## TiN(100) (clean surface), reaction BuCHCH2 → C6H11* + H* (by C-H scission, with the H going to the surface's N; BuCHCH2 = 1-hexene), 1.16 nm² supercell
r²SCAN+rVV10 results
Bader charge of the reacting Ti atom at the transition state: 1.84 e
Bader charge of the reacting N atom at the transition state: -1.73 e
Bader charge of the reacting C atom at the transition state: -0.25 e
Bader charge of the reacting H atom at the transition state: 0.32 e